{"formula": "methylated a-SiO2 (SiOCH model) with 2.8 Si-CH3 and 1.4 OH per nm²", "case": "reaction [C2H3O2]* + MoO2Cl2 → Cl* + [C2H3O2]MoO2Cl at a full inhibitor layer of acetic acid (bound by AcOH + OH* → C2H3O2* + H2O; 0.7 per nm²), 1.45 nm² of surface per supercell", "xc": "r2SCAN+rVV10", "remark": "an unconfirmed saddle; one patch of a glass that a learned potential made; the slab may have a lower form", "q_B(reacting Si, TS) from Bader charge analysis [e]": 3.28, "q_B(reacting O, TS) from Bader charge analysis [e]": -1.22, "q_B(reacting Mo, TS) from Bader charge analysis [e]": 2.56, "q_B(reacting Cl, TS) from Bader charge analysis [e]": -0.74}